Within one-shot HSE06 on r²SCAN+rVV10 orbitals and geometries, a freestanding ZrO2 membrane with (010) faces and 6 cation layers, derived from the monoclinic P21/c polymorph (27 Å² surface cell with 1 O chemisorbed on each side of the slab in a peroxide configuration) (remark: not checked against measurements; the k-mesh can miss a band edge) is found to have an ionisation energy (mean of both faces) of 8.81 eV, an electron affinity (mean of both faces) of 3.66 eV and a calculated band gap (counting any surface states) of 5.16 eV.

(benzene)(1,3-cyclohexadiene)ruthenium adsorbed on Si(100)-(2×1), with one OH and one H on each dimer, and every OH on the same side of the row (coverage 0.85 per nm², intact) was studied in RPBE-D3//r²SCAN+rVV10 (remark: not checked against measurements), where its adsorption energy (negative if bound) equals -0.73 eV.

the gas-phase dissociative ionization e⁻ + GaH3(NCMe) → GaH2(NCMe) + H⁺ + 2 e⁻ (NCMe: acetonitrile) was studied in B2GP-PLYP-D3(BJ)//ωB97X-D3(BJ) (remark: not checked against measurements), where its thermochemical threshold energy at 0 K equals 17.02 eV.

the gas-phase reaction BH2(NCO) → BH + HNCO was studied in PBE0-D3(BJ) (remark: not checked against measurements), where its reaction enthalpy at 298 K equals 480.9 kJ/mol and its reaction entropy at 298 K and 1 bar equals 129 J/(mol K).

An In atom (neighbours O at 2.14, 2.16, 2.31 and 2.43 Å; nearest metal Zn at 3.01 Å; 2.47 Å from the defect) with the most spin in its sphere at an O vacancy holding one H (charge 0; as H on metal; the missing O was bonded to 1 In, 1 Ga and 1 Zn; nearest metals Ga at 1.8 Å, Zn at 2.1 Å, In at 2.5 Å, Zn at 2.7 Å and Zn at 3.2 Å) in amorphous InGaZnO4 was studied in r2SCAN meta-GGA (remark: not checked against measurements; a learned potential made the glass; it may ionize in a larger cell; this method's Ga and In couplings were 30 to 70% too small in two measured radicals; the isotropic part lacks core polarization; this form is never the stable one in HSE06), where its isotropic ¹¹⁵In hyperfine coupling equals 5720 MHz, its principal ¹¹⁵In hyperfine value (smallest in size) equals 5664 MHz, its principal ¹¹⁵In hyperfine value (middle in size) equals 5666 MHz and its principal ¹¹⁵In hyperfine value (largest in size) equals 5831 MHz.

Within harmonic transition-state theory on optB88-vdW//rev-vdW-DF2, H* + Ru(C2H5)Cl(CO)3* → C2H6* + RuCl(CO)3* on Al-terminated RuAl(100) (remark: the same calculation in rev-vdW-DF2 missed its lab check on barriers; a much lower path may exist) is found to have a log10 of the forward rate constant in s⁻¹ (200 °C, per site at unit coverages) of -5.0, a log10 of the forward rate constant in s⁻¹ (300 °C, per site at unit coverages) of -1.9, a log10 of the forward rate constant in s⁻¹ (400 °C, per site at unit coverages) of 0.2 and a log10 of the backward rate constant in s⁻¹ (300 °C, per site at unit coverages) of -9.4.

Within ωB97M-V//ωB97X-D3(BJ), H2 oxidative addition at the iridium center of Ir(acac)(CO) yielding IrH2(acac)(CO) in the gas phase (acac: acetylacetonate) (remark: this method missed its lab check on transition metals' reaction enthalpies) is found to have a reaction enthalpy at 298 K of -193.2 kJ/mol, a Gibbs energy of reaction at 100 °C and 1 bar of -149.7 kJ/mol, a Gibbs energy of reaction at 200 °C and 1 bar of -137.7 kJ/mol, a Gibbs energy of reaction at 300 °C and 1 bar of -125.6 kJ/mol and a Gibbs energy of reaction at 400 °C and 1 bar of -113.4 kJ/mol.

SiCl2CH3* → SiClCH3* + Cl* on Co(0001) was studied in rev-vdW-DF2, where its Si-Cl distance in the transition state (breaking bond) equals 2.34 Å, its magnitude of the transition state's imaginary frequency (rigid slab) equals 44 cm-1, its net Bader charge on the adsorbate in the transition state equals -0.20 e and its zero-point correction to the forward barrier equals -0.01 eV.